| Compound | Functional | Remark | Thermochemical threshold energy at 0 K [eV] |
|---|---|---|---|
| dissociative electron attachment to gas-phase RuO2(OH) yielding O⁻ and RuO(OH) | PBE0-D3(BJ)//ωB97X-D3(BJ) | not checked against measurements; a ground state's spin is unsure | 3.30 |
| e + SeBr2 → Br + SeBr+ + 2e (dissociative ionization, gas phase) | ωB97M-V//ωB97X-D3(BJ) | not checked against measurements | 11.02 |
| dissociative electron attachment to gas-phase NbI producing Nb⁻ and I | CCSD(T)//ωB97X-D3(BJ) | not checked against measurements; includes a large, rough spin-orbit shift; an atom's spin-orbit lowering may be too small | 2.31 |
| the gas-phase ion-pair formation e⁻ + SiHFI2 → SiHI2⁺ + F⁻ + e⁻ | r2SCAN-D4//ωB97X-D3(BJ) | not checked against measurements | 10.33 |